Calculated properties

rev-vdW-DF2 gives an ultrathin sheet of CNbSe₂Ta an E_f of -0.80 eV atom⁻¹.
BLYP gives CdPbZr₆ in P4/nmm, #129 (2 + 2 superlattice) (remark: doubtful: it includes the strain energy of another functional's geometry) an E_f of -0.05 eV atom⁻¹.
DFT (LDA) predicts that Ga₂HgNi₃ in P4/mmm, #123 has a computed band gap of 0.00 eV.
PET-MAD-S 1.6 (machine-learned potential) predicts that SrCaAgMg in Pm (1 + 1 superlattice) has a mean atomic volume of 32.6 Å3/atom.
TASK predicts that Ba2AlGaSn2H2 in P3m1 (1 + 1 superlattice) has a hole effective mass (harmonic mean over directions) of 0.128 m_e.
DFT (r2SCAN) gives Al₂Mg₂Si in P2/m, #10 a mean atomic volume of 17.8 Å3/atom.
DFT-PBEsol predicts that HfPbSn in Amm2, #38 (1 + 1 superlattice) has an E_f of -0.11 eV atom⁻¹.
hybrid DFT (HSE06) predicts that CCa₆Mg₂N in P4/mmm, #123 (2 + 2 superlattice) has an average DOS within approximately ±0.4 eV of the Fermi level of 0.599 states/eV per atom.
DFT-PBEsol predicts that AuGeSiTi in P4/nmm, #129 (remark: doubtful) has an index of refraction at 589 nm of 3.238.
LAK predicts that ZrTa3Al2 in Fmm2 (remark: doubtful: it includes the strain energy of another functional's geometry) has an E_f of -0.27 eV atom⁻¹.
DFT (r2SCAN) predicts that Fe₄GeSiTi₂ in P4/mmm, #123 (3 + 3 superlattice) (remark: doubtful) has an electron effective mass of 1.34 m_e.
hybrid DFT (HSE06) gives Au2Al in Pnma a mean atomic volume of 16.5 Å3/atom.
EAM (force field) gives FeNiPt in P6̄m2, #187 an isotropic shear modulus μ (Hill approximation) of 55.69 GPa, a Hill Young's modulus EH of 154.0 GPa, a C11 of 350.9 GPa, a C12 of 189.4 GPa, a C13 of 126.2 GPa and a C33 of 380.1 GPa.
DFT (LDA) gives AsPSbY₃ in P4/mmm, #123 (1 + 1 superlattice) a computed band gap of 0.00 eV.
HSE03 gives Mg3ZnS4 in P-43m a median energy of optical excitations of 7.913 eV.
DFT-PBEsol gives AgAuV in C2/m, #12 (2 + 2 superlattice) an E_f of 0.13 eV atom⁻¹.